At the HSE06 hybrid DFT level, monoclinic Ca<sub>2</sub>FeNbO<sub>6</sub> (space group C2/c) shows a mean altermagnetic spin-splitting energy calculated with the HSE06 hybrid functional of 0.119 eV.
According to a test of r2SCAN's magnetic order (no splitting calculated), orthorhombic SrMoN<sub>2</sub> (space group Pna2<sub>1</sub>) (remark: not an altermagnet) has a mean altermagnetic spin-splitting energy calculated with the HSE06 hybrid functional of 0.000 eV.